Within B3LYP-D4/C-PCM with 12 explicit outer waters, [Cu(N2H4)(H2O)5]²⁺ in aqueous solution (octahedral, doublet, ligand bound by 1 amine N; ligand, in any protonation state: hydrazine) is found to have a mean length of the Cu–N bonds to the ligand's amine donors of 2.029 Å, an average Cu–Ow bond distance of 2.203 Å, a number of H-bonds donated to outer-shell waters of 9 and a no. of H-bonds accepted from outer H₂O of 4.

[Cu(CH5N)(H2O)5]²⁺ in aqueous solution (octahedral, doublet, ligand bound by 1 amine N; ligand, in any protonation state: methylamine) was studied in B3LYP-D4/C-PCM with 12 explicit outer waters, where its mean length of the Cu–N bonds to the ligand's amine donors equals 2.009 Å, its average Cu–Ow bond distance equals 2.219 Å, its number of H-bonds donated to outer-shell waters equals 10 and its no. of H-bonds accepted from outer H₂O equals 4.

Within B3LYP-D4/C-PCM with 12 explicit outer waters, the aqueous [Cu(C2H7NO)(H2O)]⁺ ion (linear, singlet, ligand bound by 1 amine N, protonated at alcohol O; ligand, in any protonation state: ethanolamine) is found to have a mean length of the Cu–N bonds to the ligand's amine donors of 1.920 Å, an average Cu–Ow bond distance of 1.909 Å, a number of H-bonds donated to outer-shell waters of 4 and a no. of H-bonds accepted from outer H₂O of 3.